Q: What does DFT-LDA give for CuSCO₃F₃ in R-3?
A: The V/N is 11.6 Å³/atom.

Q: What does vdW-DF-cx give for Cu₂Ba₂STeSe in Cm?
A: The V/N is 25.2 Å³/atom.

Task: estimate the r2SCAN meta-GGA result for GaAlTe₃ in Cc ((100) in-plane biaxial strain of +1%) (remark: without LO-TO splitting).
Answer: maximum zone-center phonon frequency (no LO-TO splitting) 335 cm⁻¹

Q: What does GGA-PBEsol give for Hg₃SSeTe in Imm2?
A: The bulk modulus K is 50 GPa.

Q: What does DFT-LDA give for SiGe in Iba2?
A: The density of states N(E) averaged over approximately E_F ± 0.2 eV is 0.164 states/eV per atom.

Q: What does GGA-PBEsol give for Al₃LuO₆ in R3?
A: The Debye temperature from elastic constants is 654.5 K.

Q: What does r2SCAN meta-GGA give for AlNi₂Pt in I-4m2?
A: The enthalpy of formation is -0.55 eV per atom.

Task: estimate the vdW-DF3-opt2 result for BeZn3SeTe2S in Pmm2.
Answer: V/N 23.2 Å³/atom

Task: estimate the DFT-LDA result for SnZn₂GeN₄ in I-4 (uniaxially strained by -0.5% along [001]).
Answer: theoretical smallest direct gap 0.838 eV

Task: estimate the GGA-PBEsol result for InNiGe in F-43m.
Answer: lowest q = 0 optical phonon frequency ν_opt (minus sign if imaginary) 150.0 cm⁻¹, total EPC strength λ 0.373 and electron mean free path (EMFP) at 300 K 11.88 nm

Q: What does rev-vdW-DF2 give for InNaRb₂Br₄ in P2/m?
A: The conduction-band effective mass is 0.59 m_0.

Q: What does DSH+SOC give for PtRuTiHfSb₂ in Cc (uniaxially strained by +0.8% along [010])?
A: The theoretical band gap E_g is 1.32 eV.

Task: estimate the r2SCAN+rVV10 result for La2CoCuC in P4/mmm.
Answer: density of states N(E) averaged over approximately E_F ± 0.2 eV 0.474 states/eV per atom

Q: What does PET-OMAD-S (machine-learned potential) give for Al₂InP₂Sb in P3m1 ((0001) in-plane biaxial strain of +1.2%)?
A: The V/N is 24.8 Å³/atom.

Q: What does PBEsol+DMFT give for V4MoAl in P4/mmm?
A: The largest long-lived d-shell local moment in the paramagnetic state is 0.304 Bohr magnetons, the maximum short-time (τ = 0) d-shell moment is 1.954 Bohr magnetons and the quasiparticle mass enhancement is 1.268.

Q: What does PET-MAD-S 1.6+D3(BJ) (machine-learned potential) give for AlGaInN₃ in P3m1?
A: The V/N is 12.3 Å³/atom.